Simulation summary

## loss of one H atom from adsorbed HCOOH to the Mo(321) surface, leaving COOH* and H*, at an iodine precoverage of 5.4 atoms per nm², 1.11 nm² cell
harmonic transition-state theory on RPBE//rev-vdW-DF2 results
remark: the layer rearranges into a higher form than its reference, and a lower one may exist; no saddle, as the path falls straight to the products
lg(k_rev/s⁻¹) at 300 °C, site-normalised, unit coverages: 6.5

## CH3CH(CH3)N adsorbed on Al/Cu-terminated η2-CuAl(001) (axes b < c < a)
r2SCAN+rVV10//rev-vdW-DF2 results
remark: the same calculation in rev-vdW-DF2 missed its lab check
formation energy w.r.t. CH4(g) + NH3(g) + H2(g): 1.81 eV